Computed values

| Formula | Symmetry | Case | Functional | Remark | Calculated energy gap [eV] | experiment |
|---|---|---|---|---|---|---|
| NbCl₅ | #194 | - | HSE06+D3 | - | 3.90 | NbCl5 (C2/m): band gap = 2.7 eV |
| MnPtGe | #194 | - | v2-sregTM | - | 0.00 | - |
| UAgSn | #194 | - | HSE06 | - | 0.00 | - |
| BaAl2ZrO6 | R32 | on the lattice of BaAl2TiO6 | PBEsol | - | 2.94 | - |
| NbNi₂ | #71 | applied [001]–[100] shear of +3.6% | SOGGA | - | 0.00 | - |
| Na₂H₄InO₄F | #129 | - | SCAN | - | 3.75 | - |
| Pb6CdSTe6 | R3m | - | r2SCAN | - | 0.82 | - |
| orthorhombic NiGe | #62 | applied [100]–[001] shear of +3.6% | SOGGA11 | - | 0.00 | - |
| PdNi2AuIn2 | Cmmm | - | vdW-DF-C09 | - | 0.00 | - |
| SnTiSe₄ | #112 | - | vdW-DF2 | - | 0.00 | - |
| C₂₆H₁₂S₈ | #2 | - | HSE12 | - | 2.33 | - |
| Mo₂Au | #139 | under 15 GPa | mBEEF | - | 0.00 | - |
| Ni₂CuIn₂ | #164 | +3% biaxial (0001) strain at constant perpendicular cell length | r2SCAN | - | 0.00 | - |
| 1T-HfSe₂ | #164 | - | GW (G0W0 from PBEsol) | - | 1.18 | band gap = 1.13 eV |
| Co7In | Fm-3m | - | N12-SX | - | 0.00 | - |
| C₁₀H₂₄As₂O₄ | #12 | - | HSE06+D3(BJ) | - | 4.52 | - |
| Ta3WTi2C6 | P-3m1 | -1% uniaxial strain along [11-20] | optB88-vdW | - | 0.00 | - |
| Hf₄NbMoN₆ | #38 | - | PBEsol+DMFT | - | 0.00 | - |
| CsRbO₂ | #39 | C2 ordered phase, 50% dissimilar pairs | PBEsol | - | 2.04 | - |
| C6H16ClIN2Zn | C2/c | at 2 GPa | r2SCAN+D4 | - | 5.24 | - |
| HfFe₄Al | #216 | UUDD spin arrangement | PBEsol | - | 0.00 | - |
| Ta2Ru | P-3m1 | - | PBEsol | - | 0.00 | - |
| C₉H₉ClO₃ | #4 | under 0.5 GPa | RS-DDH | - | 5.90 | - |
| Ag₂ZnSiSSe₃ | #8 | ε_biax = +1.2% in the (001) plane | LAK | - | 1.59 | - |
| IrNiCu₃Al₅ | #8 | applied [100]–[010] shear of +4.5% | OFR2 | - | 0.00 | - |
| antiperovskite Cu₄N | - | - | TM | - | 0.00 | - |
| EuCoRh₄P₂ | #71 | - | HSE06 | - | 0.00 | - |
| Co₂Ru₂GeSi | #99 | - | HISS | doubtful: the cell isn't fully relaxed | 0.00 | - |
| Ge2W | I4/mmm | - | LDA | - | 0.00 | - |
| Ti₂GeSiO₈ | #82 | keeping the Hf₂GeSiO₈ lattice | r2SCAN | - | 2.72 | - |
| Sb₃Te₄ | #176 | keeping the Sb₃Se₄ lattice | HSE06 | - | 0.00 | - |
| TmCuGe | #186 | under uniaxial strain of +2.4% in the [11-20] direction | HSE06 | - | 0.00 | - |